DFT results

Al3Ru4W (I4/mmm), -1.5% strain applied along the [100] axis; r2SCAN meta-GGA; density of states within about 0.2 eV of the Fermi level: 0.291 states/eV per atom; uniaxial stress, positive in tension: -5.385 GPa
PPdY (P63/mmc), +3% biaxial strain in (0001), no Poisson relaxation; HISS (remark: doubtful: the k-mesh, or the interpolation on it, may be too coarse); density of states within about 0.2 eV of the Fermi level: 0.225 states/eV per atom
CaNiSi2 (R-3m); DFT (PBEsol); density of states within about 0.2 eV of the Fermi level: 0.299 states/eV per atom; mean Fermi velocity: 6.859 10⁵ m/s; shear modulus (Hill average): 52.62 GPa; Young's modulus (Hill average): 132.3 GPa; elastic constant C11: 217.6 GPa; elastic constant C12: 80.99 GPa
NTaTi (P31m); rSCAN; density of states within about 0.2 eV of the Fermi level: 0.366 states/eV per atom
Hf3MgN4 (Pm-3m); DFT-LDA; density of states within about 0.2 eV of the Fermi level: 0.147 states/eV per atom
WMo2 (Fmmm), on the lattice of NbMo2; r2SCAN meta-GGA; density of states within about 0.2 eV of the Fermi level: 0.534 states/eV per atom; mean Fermi velocity: 7.206 10⁵ m/s
NiCoGa2 (P4/mmm); r2SCAN meta-GGA; density of states within about 0.2 eV of the Fermi level: 0.415 states/eV per atom; mean Fermi velocity: 4.768 10⁵ m/s
Ag2AuZr (I4/mmm); optB88-vdW; density of states within about 0.2 eV of the Fermi level: 0.608 states/eV per atom; mean Fermi velocity: 4.133 10⁵ m/s
Cu4LiY (F-43m); DFT (PBEsol); density of states within about 0.2 eV of the Fermi level: 0.626 states/eV per atom; shear modulus (Hill average): 32.17 GPa; Young's modulus (Hill average): 87.02 GPa; elastic constant C11: 139.7 GPa; elastic constant C12: 77.89 GPa; elastic constant C44: 33.02 GPa
CoNb2Ru3 (R-3m), lattice parameters set to Nb2Fe3Co values; AM05; density of states within about 0.2 eV of the Fermi level: 0.988 states/eV per atom
NiPtV6 (Pm-3); WC; density of states within about 0.2 eV of the Fermi level: 1.406 states/eV per atom
Al4MgY (F-43m); DFT (PBEsol); density of states within about 0.2 eV of the Fermi level: 0.709 states/eV per atom; Drude plasma energy (mean over directions): 4.605 eV; resistivity times mean free path, ρλ (mean over directions): 11.99 10⁻¹⁶ Ω m²
AgPd6Pt (Fm-3m), lattice parameters set to PtPd6Cu values; WC; density of states within about 0.2 eV of the Fermi level: 1.440 states/eV per atom
L12 Ni3V; DFT (PBEsol); density of states within about 0.2 eV of the Fermi level: 1.260 states/eV per atom; mean Fermi velocity: 1.523 10⁵ m/s; spin polarisation near the Fermi level: 84.36 %; shear modulus (Hill average): 101.7 GPa; Young's modulus (Hill average): 266.5 GPa; elastic constant C11: 331.1 GPa
Mg4IrRhSn2 (P-6m2); DFT (PBEsol); density of states within about 0.2 eV of the Fermi level: 0.402 states/eV per atom; shear modulus (Hill average): 42.94 GPa; Young's modulus (Hill average): 112.1 GPa; elastic constant C11: 185.5 GPa; elastic constant C12: 110.3 GPa; elastic constant C13: 43.80 GPa
AuCuGe2La (I-4m2); r2SCAN meta-GGA; density of states within about 0.2 eV of the Fermi level: 0.260 states/eV per atom; Drude plasma energy (mean over directions): 4.570 eV; Drude plasma energy (in the basal plane): 4.631 eV; Drude plasma energy (along c): 4.445 eV; resistivity times mean free path, ρλ (mean over directions): 18.52 10⁻¹⁶ Ω m²; resistivity times mean free path, ρλ (in the basal plane): 19.13 10⁻¹⁶ Ω m²
GaNTi6 (R-3); r2SCAN meta-GGA; density of states within about 0.2 eV of the Fermi level: 0.834 states/eV per atom
Au2Nb (Immm); HSE06 hybrid DFT; density of states within about 0.2 eV of the Fermi level: 0.259 states/eV per atom; mean Fermi velocity: 6.245 10⁵ m/s
CuRh (P4mm); r2SCAN+SOC; density of states within about 0.2 eV of the Fermi level: 1.138 states/eV per atom
Heusler AlPd2Zr, +3% (001) biaxial strain; PBEsol+SOC; density of states within about 0.2 eV of the Fermi level: 0.703 states/eV per atom; mean Fermi velocity: 3.644 10⁵ m/s
AsC2SiTa4 (P-6m2); r2SCAN+SOC; density of states within about 0.2 eV of the Fermi level: 0.234 states/eV per atom
HfZrRh4 (F-43m); r2SCAN-L; density of states within about 0.2 eV of the Fermi level: 1.067 states/eV per atom
Zr2CuB2 (Cmmm), on the lattice of Ti2CuB2; DFT-LDA; density of states within about 0.2 eV of the Fermi level: 0.457 states/eV per atom
GaNb2Sb3 (P-4m2); OFR2; density of states within about 0.2 eV of the Fermi level: 0.286 states/eV per atom